Relaxed structures from a DFT study of interstitial O near the interface of amorphous HfO2 on amorphous InGaZnO4

They can include metastable forms and reference structures, such as a clean host or a free molecule. Learned potentials proposed many of the starting structures, and made any amorphous part.

A periodic cell (Ga40Hf80In40O321Zn40), relaxed in HSE06:
521
Lattice="11 11 0 -11 11 0 0 0 26.3517" pbc="T T T"
O -3.084 12.064 0.04
O -4.935 8.416 0.083
O 6.055 8.421 0.118
O 7.892 12.076 0.063
In -9.282 9.33 0.243
In 1.712 9.337 0.233
O 4.354 5.744 0.435
O 4.359 16.736 0.426
O -5.812 11.1 0.485
O 5.191 11.096 0.482
Ga 0.865 4.337 0.724
O -7.567 8.291 0.664
O 3.424 8.296 0.668
Ga 0.857 15.334 0.717
In -1.44 2.138 0.91
O -0.602 5.624 0.882
In -1.421 13.113 0.911
O -0.613 16.607 0.872
Zn -5.781 13.038 1.014
Zn 5.235 13.034 1.006
O 0.185 7.992 1.116
O 0.195 18.973 1.128
O -3.332 9.786 1.498
O 7.672 9.795 1.52
Zn -4.022 7.492 1.57
Zn 6.968 7.474 1.586
O -3.811 5.423 1.677
O -3.814 16.409 1.683
In -6.158 9.57 1.809
In 4.843 9.569 1.814
In -1.297 9.546 1.87
O -10.26 10.298 1.858
O 0.748 10.304 1.858
In -9.118 12.039 1.919
In 1.896 12.04 1.922
In -1.296 20.53 1.871
O 0.766 2.844 1.997
O 1.841 5.371 1.986
Zn -3.736 11.593 2.046
O 0.759 13.835 1.986
O 1.842 16.37 1.974
Zn 7.273 11.601 2.069
Ga -1.998 5.517 2.217
In 3.628 6.613 2.203
O -7.359 13.149 2.219
O 3.652 13.155 2.209
Ga -1.997 16.504 2.213
In 3.633 17.613 2.189
O -2.224 7.452 2.315
O -2.227 18.441 2.314
Ga 0.64 6.773 2.448
O -4.387 13.412 2.378
O 6.61 13.423 2.38
Ga 0.65 17.766 2.465
O -1.757 3.678 2.631
O -1.758 14.662 2.631
O -1.745 11.867 2.662
O 9.251 11.897 2.68
O 5.35 7.749 2.777
O -5.644 7.752 2.762
O -7.796 10.438 2.818
O 3.212 10.445 2.828
Zn 2.951 3.783 2.908
Zn 2.957 14.79 2.888
Zn -4.801 15.212 2.926
Zn 6.2 15.221 2.908
O 1.974 7.828 3.109
O 1.983 18.825 3.118
O -5.14 10.836 3.399
O 5.862 10.843 3.4
O 4.505 4.894 3.47
O 4.508 15.905 3.459
O -0.536 5.934 3.629
Ga -9.366 9.615 3.574
Ga 1.639 9.618 3.569
O -0.538 16.923 3.626
Zn -6.764 11.917 3.71
Zn 4.249 11.933 3.712
In 0.106 3.858 3.796
Zn -2.845 13.447 3.836
Zn 8.163 13.455 3.84
In 0.105 14.845 3.792
O -0.707 9.294 3.926
O -0.702 20.289 3.927
O -9.778 11.597 4.105
O 1.226 11.606 4.102
O -3.337 5.982 4.533
In -1.89 7.597 4.517
O -3.344 16.983 4.546
In -1.892 18.592 4.517
O 1.996 4.018 4.596
In -0.803 11.368 4.595
In 10.195 11.365 4.602
O 1.997 15.018 4.571
In -5.204 7.171 4.724
In 5.793 7.177 4.739
O 3.685 6.844 4.945
Ga -4.16 10.373 4.854
Ga 6.844 10.372 4.853
O 3.691 17.848 4.95
O -3.724 8.639 4.984
O 7.28 8.64 4.981
O -4.217 14.278 5.03
O 6.793 14.266 5.04
O -0.78 2.637 5.194
O -2.824 11.665 5.235
O -0.786 13.63 5.191
O 8.184 11.651 5.252
O -8.927 9.435 5.43
O 2.065 9.431 5.425
O -7.251 12.675 5.406
O 3.753 12.695 5.404
In 3.632 15.845 5.536
In 3.634 4.848 5.553
Ga -3.736 4.81 5.896
Ga -3.744 15.812 5.911
Zn -5.554 13.153 6.042
Ga -7.992 8.024 6.134
Ga 3.01 8.027 6.128
In -8.977 11.602 6.096
In 2.026 11.614 6.089
Zn 5.445 13.151 6.072
O -5.361 5.609 6.294
O -5.016 11.083 6.341
O 5.982 11.078 6.336
O -5.368 16.615 6.311
O -1.083 7.49 6.459
O -0.039 10.73 6.49
O -1.085 18.496 6.458
O -0.036 21.728 6.503
O -6.253 8.481 6.736
O 4.752 8.477 6.726
Zn 0.389 8.779 6.755
Zn 0.388 19.782 6.767
Ga -0.354 3.036 6.945
Ga -0.369 14.038 6.945
Ga -3.246 11.989 7.083
Ga 7.744 11.961 7.098
O 0.08 4.75 7.424
O -2.665 4.883 7.4
O 1.823 7.41 7.364
O 0.067 15.757 7.397
O -2.675 15.886 7.411
O 1.816 18.421 7.373
Ga -6.125 10.147 7.481
Ga 4.877 10.146 7.481
O 3.287 15.494 7.545
O 1.013 1.907 7.603
O 3.307 4.47 7.572
Ga -1.23 6.077 7.579
O 1 12.909 7.6
Ga -1.241 17.082 7.578
Zn -5.451 6.956 7.714
Zn 5.557 6.972 7.73
O -7.862 10.718 7.726
O 3.133 10.706 7.701
O 6.484 13.235 7.711
O -4.519 13.264 7.692
O -1.794 2.156 7.772
O -1.808 13.158 7.765
Zn 1.755 5.596 8.084
O -2.56 10.594 8.075
O 8.456 10.583 8.088
Zn 1.735 16.595 8.069
In -0.607 11.367 8.418
In 10.396 11.37 8.438
O -3.828 7.277 8.684
O 7.186 7.277 8.699
O 0.599 9.517 8.823
In -3.192 3.448 8.932
O 0.626 20.548 8.859
O 5.747 10.409 9.049
In -3.197 14.473 8.983
O -5.282 10.421 9.066
Zn 2.031 2.258 9.168
Ga 4.232 4.53 9.245
In -3.453 9.186 9.25
Zn 2.029 13.243 9.168
Ga 4.189 15.524 9.237
O 4.486 17.425 9.228
O 4.508 6.437 9.255
O -0.762 6.656 9.324
In 7.552 9.186 9.278
Ga -8.604 10.023 9.296
Ga 2.371 9.993 9.256
Zn -5.475 12.421 9.336
O -0.727 17.672 9.306
Zn 5.508 12.388 9.463
O 3.935 13.679 9.549
O -7.051 13.668 9.614
O 3.632 8.907 10.012
O -4.921 15.462 9.986
O 6.1 15.47 9.987
O 2.382 5.421 10.074
Ga -0.103 8.314 10.052
O -7.378 8.899 10.074
O 2.381 16.364 10.079
Ga -0.096 19.327 10.058
O -8.797 11.493 10.33
O 2.16 11.459 10.284
O -3.835 12.94 10.283
O 7.188 12.954 10.293
O -0.875 0.882 10.401
O -0.883 11.886 10.374
In -4.695 6.57 10.541
Ga 3.162 7.14 10.531
O -1.829 14.938 10.499
Ga 3.126 18.097 10.524
O -1.983 3.953 10.612
In 6.332 6.565 10.55
O -1.729 9.008 10.572
O -1.727 19.994 10.588
Ga -1.402 5.689 10.778
Ga -1.334 16.677 10.755
O 1.331 2.799 10.92
O 1.374 13.738 10.958
O 1.386 7.902 11.066
O -4.489 8.71 11.063
O 6.478 8.757 11.084
Ga 4.918 9.837 11.111
O 1.382 18.876 11.065
Ga -6.059 9.671 11.191
O -5.89 11.574 11.215
O 5.029 11.669 11.309
In -2.634 11.68 11.351
In 8.361 11.694 11.383
Ga 1.656 4.466 11.585
O -2.849 6.422 11.611
Zn -10.335 11.586 11.596
Zn 0.657 11.613 11.556
In -7.677 12.944 11.62
In 3.383 12.852 11.587
Ga 1.705 15.398 11.632
O -2.808 17.387 11.583
Zn 6.754 14.357 11.706
O -6.493 6.727 11.816
Zn -4.492 14.079 11.843
O -0.018 5.252 11.902
O 4.542 6.742 11.861
O 0.024 16.223 11.913
O 3.391 4.001 12.186
O 3.482 14.933 12.165
O -5.699 12.415 12.408
In -1.152 14.257 12.443
In -1.136 3.259 12.49
In -2.425 8.447 12.507
In -2.422 19.417 12.519
O 0.26 9.949 12.556
O 0.266 20.924 12.57
O 4.251 9.429 12.801
Ga 4.435 5.257 12.906
Ga 1.029 8.322 12.949
O -6.645 9.461 12.912
O -3.025 10.494 12.944
O -2.991 13.177 12.88
O 7.897 13.173 12.903
Ga 4.439 16.27 12.892
O 8.1 10.492 12.996
Ga 1.038 19.307 12.96
O 6.157 15.548 13.146
O -0.296 1.541 13.184
O -0.222 12.573 13.168
O -4.87 15.499 13.157
O -8.503 11.992 13.256
O 2.633 12.035 13.34
O 1.994 6.701 13.45
O -0.628 7.49 13.353
O -0.622 18.474 13.361
Zn 5.531 8.27 13.512
O 2.022 17.718 13.455
O 1.056 3.883 13.603
O 1.169 14.915 13.614
Zn -3.266 5.803 13.722
Zn -3.258 16.747 13.658
O 7.221 7.592 13.794
Zn -5.354 8.45 13.818
O -3.71 7.654 13.864
Zn -0.738 10.737 13.94
Zn 10.198 10.698 13.93
O -1.636 4.622 13.989
O -1.603 15.611 13.976
Hf 0.208 5.734 14.131
Zn 3.265 10.334 14.149
Hf 0.245 16.729 14.13
Zn -7.778 10.372 14.152
Hf 1.357 2.1 14.487
Hf 1.391 13.119 14.472
Hf -3.672 11.978 14.56
Hf 7.374 11.984 14.623
O 4.252 5.552 14.733
O 1.835 8.867 14.73
O 4.273 16.577 14.719
O 1.859 19.875 14.74
O -5.389 13.282 15.118
O 5.603 13.27 15.086
Hf 2.975 7.16 15.265
O 4.709 8.23 15.342
O -2.115 10.904 15.302
Hf 3.016 18.2 15.293
O 8.885 10.873 15.387
Hf -5.348 15.258 15.418
Hf 5.645 15.251 15.402
O -6.257 8.263 15.523
O -10.418 11.304 15.498
O 0.596 11.307 15.516
O -3.659 16.19 15.639
O -3.663 5.16 15.666
O -4.97 10.829 15.719
O 6.033 10.844 15.723
O -2.638 13.361 15.691
O 8.38 13.351 15.722
O 1.638 5.683 15.819
O -8.18 13.621 15.837
O 1.657 16.718 15.818
O 0.024 2.774 15.946
O -0.806 5.998 15.918
O 2.822 13.607 15.881
O 0.034 13.78 15.934
O -0.797 16.994 15.911
O -7.776 10.817 16.049
O 3.286 10.748 16.066
Hf -1.822 4.257 16.192
Hf -1.836 15.268 16.169
Hf -6.499 12.248 16.541
Hf -1.101 12.157 16.527
Hf 4.487 12.259 16.537
Hf -1.069 1.131 16.564
Hf 1.295 9.735 16.695
Hf -9.707 9.756 16.714
Hf 5.84 9.048 16.795
O -3.46 7.824 16.93
O 7.505 8.034 16.941
Hf -5.003 9.107 16.994
O 2.396 7.87 17.133
O -0.201 8.252 17.122
O -0.206 19.257 17.122
O 2.399 18.874 17.163
O 5.373 15.32 17.343
Hf 0.593 6.406 17.441
O -5.608 15.337 17.36
Hf 0.587 17.41 17.429
Hf 1.754 3.347 17.489
Hf 1.718 14.316 17.514
O -0.114 4.338 17.661
O -0.138 15.326 17.666
O -0.681 10.586 17.769
O 10.448 10.597 17.806
O 5.092 7.43 17.933
O -2.708 15.618 17.947
O -2.683 4.604 17.968
O -5.131 12.512 18.038
O 5.819 12.49 18.041
O -5.832 7.507 18.059
Hf -1.992 8.683 18.123
Hf -1.963 19.751 18.138
Hf -4.23 6.103 18.153
Hf -4.263 17.116 18.171
O -1.683 1.956 18.307
O -3.451 10.09 18.289
O -1.719 12.94 18.294
O -7.524 13.286 18.251
O 3.434 13.283 18.29
O -8.82 10.269 18.38
O 2.179 10.263 18.366
O -6.078 10.049 18.525
O 5.06 9.951 18.507
O 7.923 10.385 18.549
O 2.103 5.146 18.55
O 2.082 16.132 18.55
O 1.033 2.002 18.696
O 0.973 12.934 18.687
Hf -7.482 8.528 19.029
Hf 3.534 8.507 19.016
Hf -5.778 14.233 19.163
Hf 5.201 14.231 19.156
O -2.88 18.195 19.218
Hf -1.168 3.731 19.299
O -0.411 6.148 19.329
O -2.858 7.157 19.255
Hf -1.214 14.737 19.285
O -0.42 17.171 19.312
Hf -1.166 11.403 19.638
O -5.171 5.287 19.715
O 1.668 7.762 19.69
Hf -4.716 11.262 19.688
Hf 6.302 11.266 19.745
Hf 9.675 11.383 19.653
Hf -8.438 11.844 19.686
Hf 2.561 11.829 19.708
O -5.16 16.305 19.724
O 1.661 18.781 19.713
O -1.002 9.091 19.904
O -1.021 20.026 19.964
O -4.164 13.53 20.197
O 6.816 13.501 20.174
Hf 1.375 5.758 20.367
O -6.44 12.292 20.371
O 4.548 12.271 20.386
Hf 1.358 16.777 20.359
O -2.357 4.724 20.546
O -2.372 15.764 20.525
O -8.025 9.939 20.636
O 3.009 9.917 20.607
O -10.476 11.184 20.633
O 0.408 4.036 20.734
O -6.754 7.625 20.693
O 4.254 7.598 20.662
O -2.857 11.058 20.688
O 0.594 11.173 20.651
O -1.262 13.16 20.747
O 0.383 15.053 20.714
O -1.283 2.167 20.751
O -6.839 14.841 20.795
O 4.169 14.832 20.802
Hf -1.746 6.614 20.942
O 8.094 11.169 20.915
Hf -1.75 17.665 20.913
Hf 0.803 9.106 21.033
Hf 0.798 20.137 21.046
O 5.985 9.923 21.44
O -5 9.954 21.44
O -8.72 13.001 21.389
O 2.272 13.029 21.384
Hf 4.654 5.732 21.599
Hf 4.666 16.731 21.584
Hf -3.509 3.551 21.745
O 0.152 7.043 21.741
O 0.145 18.035 21.749
Hf -3.492 14.592 21.761
Hf 0.387 2.219 21.868
O -3.058 7.825 21.858
Hf 0.39 13.281 21.886
O -3.071 18.829 21.877
O 2.531 5.931 21.985
O 2.532 16.924 21.97
O -4.494 5.232 22.286
Hf -6.813 9.234 22.258
Hf 4.191 9.227 22.256
Hf -3.087 9.78 22.319
Hf -6.875 13.339 22.323
Hf 4.118 13.339 22.326
O -4.511 16.239 22.299
Hf 7.901 9.781 22.39
O -0.908 9.576 22.533
O 2.084 8.687 22.595
O 2.08 19.685 22.611
O -0.931 20.566 22.577
O -6.953 11.238 22.848
O 4.026 11.229 22.849
O -2.076 16.612 22.849
O -2.06 5.632 22.867
O -4.836 13.445 22.9
O 6.148 13.429 22.896
O -5.902 7.405 23.101
O 5.079 7.4 23.096
O -2.302 2.897 23.235
O 4.139 4.29 23.216
O -2.265 13.894 23.218
O 4.145 15.294 23.212
Hf 1.531 6.968 23.448
Hf 1.531 17.956 23.432
O 0.609 0.814 23.462
O 0.387 3.379 23.529
O 0.602 11.841 23.452
O 0.413 14.42 23.539
Hf -3.761 6.75 23.567
Hf -3.761 17.742 23.571
O -2.487 11.143 23.943
O 8.507 11.123 24.017
O -3.73 8.801 24.067
O 7.239 8.782 24.112
Hf -1.31 4.407 24.334
Hf -0.609 10.427 24.344
O -7.75 13.117 24.301
O 3.253 13.122 24.303
Hf -1.318 15.428 24.337
Hf 10.395 10.419 24.377
O -7.032 9.28 24.505
O 3.962 9.277 24.509
O 0.085 6.026 24.579
O -4.877 11.33 24.593
O 6.117 11.324 24.588
Hf -3.653 12.984 24.551
Hf 7.319 12.996 24.575
O 0.088 17.031 24.582
O 2.948 6.355 24.698
O 2.952 17.345 24.687
O -5.114 5.858 24.889
O 0.617 8.64 24.879
Hf 4.123 11.246 24.873
Hf -6.873 11.251 24.875
O -5.115 16.867 24.901
O 0.616 19.642 24.899
Hf 1.196 2.064 25.006
Hf 1.198 13.065 25.007
Hf 3.98 4.37 25.179
Hf 3.984 15.364 25.172
O -2.501 17.378 25.241
O -2.517 6.393 25.256
Hf -6.431 7.43 25.314
Hf 4.572 7.437 25.326
O -2.801 14.632 25.539
O -2.779 3.626 25.57
Hf -0.844 7.288 25.844
Hf -3.717 10.025 25.763
Hf 7.278 10.034 25.79
O -5.472 14.106 25.772
O 5.547 14.094 25.751
O -0.203 0.806 25.927
O -0.276 3.339 25.941
O -1.696 9.262 25.854
O -0.197 11.788 25.911
O -0.287 14.325 25.937
Hf -0.839 18.283 25.854
O -1.699 20.25 25.888
O 2.24 3.7 26.001
O 2.238 14.702 26
O -8.62 11.384 26.126
O 2.382 11.389 26.125
Zn -4.17 4.815 26.235
Zn -4.194 15.792 26.245
